DFT results

rubidium copper oxide (RbCuO2) [No. 63] / r2SCAN / density ρ: 3.86 g/cm3 / formation energy ΔEcp relative to the most competing phases: -75 meV atom⁻¹ / cohesive energy: 3.70 eV atom⁻¹
lithium scandium selenide (LiScSe2) [No. 166] / r2SCAN+rVV10 / density ρ: 4.29 g/cm3 / formation energy ΔEcp relative to the most competing phases: -70 meV atom⁻¹ / cohesive energy: 4.65 eV atom⁻¹
niobium chromium silicide (NbCrSi) [No. 189] / r2SCAN / density ρ: 6.52 g/cm3 / formation energy ΔEcp relative to the most competing phases: 29 meV atom⁻¹ / cohesive energy: 5.33 eV atom⁻¹ / N(EF): 0.48 per eV per atom; vs experimental value: density = 6.6 g/cm³ (Fe2P type, direct density measurement)
Sr2CuSe2O6Cl2 [No. 14] / r2SCAN / density ρ: 4.42 g/cm3 / formation energy ΔEcp relative to the most competing phases: 4 meV atom⁻¹ / cohesive energy: 4.25 eV atom⁻¹
Ca2ZrTiGe2O10 [P-1] / r2SCAN / density ρ: 4.31 g/cm3 / formation energy ΔEcp relative to the most competing phases: 5 meV atom⁻¹ / cohesive energy: 6.09 eV atom⁻¹
Sr-Rh-Cd compound SrRhCd [No. 14] / r2SCAN / density ρ: 6.89 g/cm3 / formation energy ΔEcp relative to the most competing phases: 13 meV atom⁻¹ / cohesive energy: 3.11 eV atom⁻¹ / N(EF): 0.36 per eV per atom
lutetium vanadium oxide (Lu2V2O7) [No. 2] / r2SCAN+U / density ρ: 6.10 g/cm3 / formation energy ΔEcp relative to the most competing phases: 58 meV atom⁻¹
B2 MgO / r2SCAN / density ρ: 3.71 g/cm3 / formation energy ΔEcp relative to the most competing phases: 810 meV atom⁻¹ / cohesive energy: 4.44 eV atom⁻¹; vs experimental value: MgO (Fm-3m): cohesive energy = 5.2 eV per atom (from formation heats); MgO (periclase, Fm-3m): density = 3.6 g/cm³ (298 K)
K2CeTe3O12 [R-3m] / r2SCAN / density ρ: 4.51 g/cm3 / formation energy ΔEcp relative to the most competing phases: 41 meV atom⁻¹ / cohesive energy: 4.28 eV atom⁻¹
zircon VErO4 / r2SCAN / density ρ: 6.03 g/cm3 / formation energy ΔEcp relative to the most competing phases: -160 meV atom⁻¹
Fe3O4 [Imma] / r2SCAN+U / density ρ: 5.11 g/cm3; vs experimental value: Fe3O4 (Fd-3m): density = 5.18 g/cm³ (298 K)
ZrTi3N4 [R-3m] / r2SCAN / density ρ: 5.97 g/cm3 / cohesive energy: 6.76 eV atom⁻¹ / N(EF): 0.399 per eV per atom